First-principles data

With HSE06-D3(BJ)//r2SCAN+rVV10, we obtain for the reaction P(SiH3)3(g) + Cl* → P(SiH3)2* + SiH3Cl(g) (exchange with a surface group; the two bonds swap partners) at a surface Ge atom on Ge(110) surface with Cl termination (surface cell area 1.36 nm²) (remark: not checked against measurements; includes a rearrangement after desorption; includes the strain of a crowded layer) a desorption energy of the gas-phase product of -1.74 eV.
Calculations on an O atom (bonded to 2 Si at 1.62 to 1.66 Å with an angle of 156°; 2.5 Å from the defect's centre; 0.3 Å into the amorphous SiO2 from the interface) at an O vacancy (charge 0; 0.5 Å into the amorphous SiO2 from the interface) in a stack of SiO2/Si(001) with PBEsol ΔSCF on HSE06 geometries (remark: atoms' shifts narrowly missed their lab check; one small model of the interface) yield a change in the same atom's O 1s binding energy on introducing the defect of -0.22 eV, an initial-state component of the O 1s CLS vs. the same atom in the defect-free cell of 0.07 eV and a final-state (screening) contribution to the O 1s binding energy shift relative to the same atom in the defect-free structure of -0.29 eV.
Calculations on H at a vacancy trap on the Nb sublattice of niobium nitride in P-6m2 with PBEsol on rescaled r2SCAN geometries (remark: not checked against measurements) yield a log10 of the vacancy-to-host-atom ratio at which half of the hydrogen is trapped at 100 °C of -11.6, a log10 of the vacancy-to-host-atom ratio at which half of the hydrogen is trapped at 400 °C of -6.8 and a log10 of the vacancy-to-host-atom ratio at which half of the hydrogen is trapped at 800 °C of -4.5.
With ωB97M-V/C-PCM//B3LYP-D4, we obtain for HF-assisted hydrolysis of the Si–F bond in Si(OSiH3)3–F (a cluster model of fluorinated SiO2) in aqueous solution (3 extra explicit H2O, [etchant] = 1 M, associative pathway) (remark: this method missed its lab check) a Gibbs energy of activation at 25 °C taken as the largest increase from the reactants or any preceding minimum of 94.4 kJ/mol and a log10 k (Eyring, per bond, k in s⁻¹, 25 °C, 1 M etchant) of -3.7.
Calculations on the Cr_Si defect in alpha-quartz silica in P3221 (M_tot = 3 μ_B at q = -1, M_tot = 4 μ_B at q = -2, metastable state at q = -2) with r2SCAN meta-GGA (remark: one charge would lose its carrier to a band; such values missed their lab check) yield a relaxation energy in charge state -1, from the equilibrium geometry of charge state -2 of 1.43 eV, a SHR in charge state -1, from the geometry of charge state -2 of 43, an effective phonon energy ħΩ in charge state -1, along the -1/-2 configuration coordinate of 28 meV, an effective phonon energy ħΩ in charge state -2, along the -1/-2 configuration coordinate of 28 meV and a PL FWHM (0 K, hole capture, initial charge -2) of 0.63 eV.
With ωB97M-V//ωB97X-D3(BJ), we obtain for the fragmentation of gaseous RuI2(CO)2⁺ to RuI(CO)2⁺ and a neutral I atom (remark: not checked against measurements) a dissociation energy at 0 K of 1.69 eV.
With HSE06 hybrid DFT, we obtain for the V_Hf defect in monoclinic hafnium oxide in P21/c (M_tot = 1 μ_B at q = -1, M_tot = 0 μ_B at q = -2, metastable state at q = -2) (remark: one charge is never the lowest (negative U); such energies were too low in their lab check) an Eem for electron capture at q = -1 (vertical, if radiative) of 1.36 eV and a vertical defect-to-conduction-band transition energy, initial charge -2 of 5.02 eV.
With DD-r2SCAN, we obtain for a nearest-neighbor V_B–C_N pair in boron nitride in F-43m (lowest-energy structure taken separately for each charge) (remark: not checked against measurements) a trap level Et − Ev (0/−1) of 2.50 eV, a pressure coefficient of ε(0/-1) − EV of 1 meV/GPa and a pressure coefficient of the depth of the (0/-1) charge transition level below the conduction band edge of 2 meV/GPa.